{"compound": "TaPd", "space_group": "P4/mmm", "system": "(110) surface, 9.8 Å film", "method": "LDA (VWN)", "density of states within about 0.2 eV of the Fermi level [states/eV per atom]": 0.977}
{"compound": "La4GaSb", "space_group": "C2/c", "system": "(100) surface, 4.1 Å film", "method": "DFT-PBEsol", "density of states within about 0.2 eV of the Fermi level [states/eV per atom]": 1.664}
{"compound": "Ti2Au2C", "space_group": "R-3m", "system": "(10-11) surface, 7.9 Å film", "method": "DFT-HSE06", "remark": "doubtful", "density of states within about 0.2 eV of the Fermi level [states/eV per atom]": 0.495}
{"compound": "tetragonal Ti₄Pd", "space_group": "I4/mmm, tetragonal", "method": "DFT-PBEsol", "density of states within about 0.2 eV of the Fermi level [states/eV per atom]": 1.363}
{"compound": "tetragonal NbNi", "space_group": "P4/mmm, tetragonal", "system": "(110) face, 13.4 Å film", "method": "BEEF-vdW", "density of states within about 0.2 eV of the Fermi level [states/eV per atom]": 1.059}
{"compound": "rhombohedral HfZr₂N", "space_group": "R3̄m, rhombohedral", "system": "(112̄0) face, 9.6 Å film", "method": "DFT-r2SCAN", "density of states within about 0.2 eV of the Fermi level [states/eV per atom]": 0.945}
{"compound": "Pd2Au2Bi", "space_group": "P4/mbm", "system": "(100) surface, 3.6 Å film", "method": "DFT-PBEsol", "remark": "doubtful", "density of states within about 0.2 eV of the Fermi level [states/eV per atom]": 0.460}
{"compound": "CaAuZn₂", "system": "(010)-oriented film, about 10 Å thick (on the ordered crystal's own axes)", "method": "DFT-PBEsol", "density of states within about 0.2 eV of the Fermi level [states/eV per atom]": 0.570}